First-principles data

Task: estimate the r²SCAN+rVV10 result for gallium-doped Hf0.25Zr0.75O2, antipolar orthorhombic phase (Pbca), 12.5% of cation sites doped, 3.12% of oxygen sites vacant as compensation (cell and ions relaxed to zero stress, single Zr21Hf7Ga4O62 SQS cell) (remark: not checked against measurements).
Answer: shortest pseudocubic lattice parameter 5.030 Å, pseudocubic lattice parameter bpc, with apc ≤ bpc ≤ cpc 5.062 Å and longest pseudocubic lattice parameter 5.187 Å

Task: estimate the r²SCAN+rVV10 result for the reaction S(g) → S(surface) on S adsorbed on clean Al(100), coverage 3.1 nm⁻² (lateral cell area of 1.27 nm²) (remark: this method missed its lab check; a rebuilt layer, which a real surface needn't reach).
Answer: mean ΔE_rxn from zero up to this coverage -5.12 eV

Task: estimate the RPBE result for an ordered substitutional alloy with Si occupying 1/16 of the W sites in W (No. 229) (uncharged W15Si ordered cell, symmetry Pm-3m, pulled along [100] under uniaxial stress).
Answer: σ_true (tension, ε = 13.6%) 22.5 GPa, σ_true (tension, ε = 15%) 22.3 GPa and σ_true (tension, ε = 17.5%) 20.6 GPa

Task: estimate the optB88-vdW//rev-vdW-DF2 result for formation of solid TiSi2 from gaseous Ti(CH3CH(CH3)O)4 and 4 SiH3Cl with 4 CH3C(CH3)O, 2 SiCl2 and 8 H2 as gaseous by-products (remark: this method missed its lab check, putting depositions too far uphill).
Answer: ΔE_elec of reaction 8.40 eV, ΔrG at 200 °C, pi = 1 bar for every gas 1.50 eV, ΔrG at 300 °C, pi = 1 bar for every gas 0.28 eV and ΔrG at 400 °C, pi = 1 bar for every gas -0.96 eV

Task: estimate the LAK on r²SCAN geometries result for an O atom (bonded to 1 In, 1 Ga and 2 Zn; to 1 Ga and 2 Zn without the defect; 2.80 Å from the defect) at an O vacancy with two H 2.1 and 4.1 Å away (charge +2; as one H on metal and a hydroxyl; the missing O was bonded to 1 In and 2 Ga; the metals nearest to the vacant site are Ga at 2.4 Å, In at 2.5 Å, Ga at 2.6 Å, In at 3.2 Å and In at 3.3 Å) in amorphous In-Ga-Zn oxide (In:Ga:Zn = 3:2:1) (remark: such values missed their lab check; a learned potential made the glass).
Answer: NQCC C_Q for ¹⁷O -1.40 MHz

Task: estimate the r2SCAN result for a Zn atom (bonded to 4 O; to 5 O without the defect; 2.57 Å from the defect) at an O vacancy (charge 0; the missing O was bonded to 2 In and 2 Zn; nearest metals Zn at 1.6 Å, In at 1.9 Å, In at 2.4 Å, Zn at 2.6 Å and Ga at 3.3 Å) in non-crystalline In–Ga–Zn oxide with [In]:[Ga]:[Zn] = 1:1:2 (remark: not checked against measurements; a learned potential made the glass; with the core hole its sign may differ).
Answer: initial-state Zn 1s core-level shift (CLS) from the mean Zn binding energy in the defect-free film 0.68 eV and initial-state Zn 1s core-level shift (CLS) from the same atom's binding energy in the pristine structure 0.27 eV

Q: What does HISS give for a Ga-site vacancy with H added, near the interface of SiO2 on the polar faces of GaN (d = 3.3 Å into GaN, interface 1: Ga-polar GaN(0001)/SiO2) (remark: one site in one model; the defect moves or rebonds away from this site; an unsure charge correction; the same calculation in HSE06 missed its lab check)?
A: The Et − Ev (+4/0), GaN is 0.64 eV.

Q: What does transition-state theory with Eckart tunneling on PW6B95-D3(BJ)//ωB97X-D3(BJ) give for the gas-phase abstraction Mo((CH3)3CN)2Cl2 + H → Mo((CH3)3CN)2Cl + HCl (remark: not checked against measurements; overstated, as the saddle lies below the reactants)?
A: The log10 of the high-pressure-limit rate constant (cm³ molecule⁻¹ s⁻¹) at 100 °C is -9.3, the log10 of the high-pressure-limit rate constant (cm³ molecule⁻¹ s⁻¹) at 200 °C is -9.5, the log10 of the high-pressure-limit rate constant (cm³ molecule⁻¹ s⁻¹) at 300 °C is -9.8 and the log10 of the high-pressure-limit rate constant (cm³ molecule⁻¹ s⁻¹) at 400 °C is -9.9.

Q: What does r²SCAN+rVV10 give for a free-standing (111) film of 6 cation layers cut from polar orthorhombic (Pca21) ZrO2 (polar axis c, with 1 × (OH⁻ added on the positive face and H⁺ added on the negative face), doped with 1 La for Zr and 1 interstitial H per 46 Å² cell, dopants in the middle layers) (remark: not checked against measurements)?
A: The average bond-vector distortion on doping, cation layer 1 counted from the P⁺ face is 0.01 Å, the average bond-vector distortion on doping, cation layer 2 counted from the P⁺ face is 0.02 Å, the average bond-vector distortion on doping, cation layer 3 counted from the P⁺ face is 0.10 Å, the average bond-vector distortion on doping, cation layer 4 counted from the P⁺ face is 0.23 Å, the average bond-vector distortion on doping, cation layer 5 counted from the P⁺ face is 0.07 Å and the average bond-vector distortion on doping, cation layer 6 counted from the P⁺ face is 0.02 Å.

Q: What does r2SCAN give for boron at the magnesium position paired with sodium at the magnesium position (BMg–NaMg) in MgO (charge state 0) (remark: such values missed their lab check)?
A: The initial-state O 1s core-level binding-energy shift relative to the perfect crystal, averaged over 2 atoms 1.4 Å from the defect center is 1.42 eV, the ΔEB(O 1s) w.r.t. perfect bulk (initial-state approx., 1 atom, 2.2 Å from defect center) is -0.26 eV, the ΔEB(O 1s) w.r.t. perfect bulk (initial-state approx., 1 atom, 2.4 Å from defect center) is 1.73 eV, the ΔEB(O 1s) w.r.t. perfect bulk (initial-state approx., 1 atom, 2.7 Å from defect center) is -0.42 eV, the O 1s binding energy shift from the defect-free crystal in the initial-state approximation, for one atom 3.1 Å from the defect centre (lower value of 2 site types at this distance) is -0.79 eV and the initial-state ΔEB(O 1s) w.r.t. perfect crystal (avg. of 2 atoms at r = 3.1 Å from defect center, higher-valued of 2 site types at this r) is -0.35 eV.

Q: What does rev-vdW-DF2 give for the reaction HCOOH* → CHOH* + O* on Ru(0001) precovered with 2.9 PF3 per nm² (1.02 nm² cell) (remark: this method missed its lab check on clean surfaces' barriers; an adsorbed state may be short-lived)?
A: The reverse activation barrier from the separately adsorbed products is 1.26 eV.

Q: What does ωB97X-D3(BJ) give for the gas-phase protonolysis TS for MoHCl4 + H2 → MoH2Cl3 + HCl (on the doublet potential energy surface)?
A: The absolute value of the imaginary frequency is 785 cm⁻¹, the d(Mo–H) of the additional bond between the reactants is 1.92 Å, the Mayer bond order (MBO) of the additional Mo–H bond linking the reactants is 0.24, the Hirshfeld charge of the first reactant fragment is -0.07 e and the net spin population on the first reactant fragment is 0.99.

Q: What does r²SCAN on HSE06 geometries give for C on Si's site next to interstitial C in 4H-SiC (P63mc) (4H polytype, charge +1, spin 1/2, on the quasi-cubic site of Si, about Cs symmetry, nucleus: C with 1 C at 1.52 Å and 3 Si at 1.88 to 1.98 Å, 1.52 Å from the atom with the most spin, mean of 2 alike)?
A: The site spin magnetisation (Voronoi-cell integration) is 0.024 electrons.

Task: estimate the r²SCAN on HSE06 geometries result for a substitutional iron impurity (FeC) in diamond (C) (charge -1, spin 1/2, about C3v symmetry, nucleus: C with 4 C at 1.52 to 1.55 Å, 3.97 Å from the atom with the most spin, mean of 3 alike).
Answer: site spin magnetisation (Voronoi-cell integration) 0.009 electrons

Q: What does PBEsol give for the band of the Al-O stretch of OH bonded to two Al (mixed with the rock of CH3 bonded to Si; antisymmetric Si-C stretch of CH3 bonded to Si; one mode per cell) at the reacting site before the step O-SiMe3* + ZnEt2 → O-ZnEt* + SiMe3Et (earlier: SiMe3(NMe2) binds at O-H and loses NMe2 as HNMe2) on hydroxylated α-Al2O3(0001), with 15.3 bridging OH per nm² (1.4 nm² cell) (remark: not checked against measurements)?
A: The infrared intensity per cell for polarization perpendicular to the surface is 2.0 km/mol.

Task: estimate the r²SCAN+rVV10 result for the band of the umbrella of CH3 bonded to Sn (2 modes per cell) at the reacting site after the step O-SnMe3* + H2O → O-SnMe2(OH)* + CH4 (earlier: SnMe4 binds at O-H and loses Me as CH4) on amorphous InGaZnO4 with 6.9 OH per nm² (1.2 nm² cell) (remark: such values missed their lab check in r2SCAN+rVV10; one small patch, and a learned potential made the glass; the product may have lower forms).
Answer: harmonic band position averaged over modes with intensities as weights 1200 cm⁻¹ and harmonic wavenumber with deuterium substituted for hydrogen 927 cm⁻¹